Computed values

The point defect Bi_Si (site 1 of 2) in Ge3Si2 (I-4m2, #119) (1/20 substitution) was studied in r2SCAN, where its lattice parameter along the a axis equals 3.960 angstrom, its lattice parameter c equals 27.99 angstrom, its ⟨d_NN⟩ (dopant site, 4-fold coordination) equals 2.701 angstrom and its ΔV_atom/V_atom equals 1.567 %.
Within HSE12s+SOC, the (001) facet of LaRhSi2 (Cmcm, #63) (6.3 Å thick film) is found to have a computed E_g of 0.00 eV. Experimentally, bulk LaRhSi2 (oC16 (CeNiSi2 type), Cmcm) has a band gap of 0 eV (a metal, no gap).
Within r²SCAN+D3(BJ), a 2D form of InGaS2 (Cm, #8) (3 monolayers) is found to have a cleaving energy of 0.43 J/m2.
The point defect V_Cs⁰ in CsTlIn2I4 (P2/m, #10) (32-atom cell, μ_i = μ_i(pure element)) was studied in PET-OMat-S (machine-learned potential), where its defect formation energy equals 2.63 eV.
The (010) surface of Y5HfP6 (C2/m) (11.7 Å film) was studied in LDA, where its E_vac − E_F equals 3.61 eV.
Within HISS, TaNb5C3 (R3) is found to have a density of states within about 0.4 eV of the Fermi energy of 0.242 states/eV per atom.
Within HSE06, a neutral B-on-Se antisite (site 3 of 4) in K2B2Se7 (P-1) (44-atom cell) is found to have a largest displacement of a host atom of 0.260 angstrom.
Within rev-vdW-DF2, the point defect V_Ge⁰ in FeNi6Ge (P4/mmm, #123) (32-site supercell) is found to have a density of states within about 0.4 eV of the Fermi energy of 0.924 states/eV per atom, a spin polarisation of the electronic states near the Fermi level of -35.45 %, a cell spin magnetic moment of 21.83 Bohr magnetons and a largest local magnetic moment (spin contribution) of 2.826 Bohr magnetons.
The point defect Cl_O in Cs2KIrO6 (Fm-3m, #225) (1/24 substitution) was studied in PBEsol (remark: doubtful), where its cell spin magnetic moment equals 0.250 Bohr magnetons and its largest local magnetic moment (spin contribution) equals 0.074 Bohr magnetons.
The point defect V_F⁰ (next to 1 Al) in Na2MgAlF7 (Imma, #74) (44-atom cell, μ_i = μ_i(pure element)) was studied in HSE06 (remark: doubtful: it includes the strain energy of another functional's geometry), where its defect formation energy equals 6.88 eV.
Within HISS, the (100) facet of Hf2Mo3Ge4 (P2_1/c, #14) (12.8 Å thick film) is found to have a computed E_g of 0.00 eV.
Within r2SCAN, Pd substituting for Au (7-fold site) in Au3Sn2Sb2 (C2/m) (1 in 12) is found to have a density of states within about 0.4 eV of the Fermi energy of 0.406 states/eV per atom.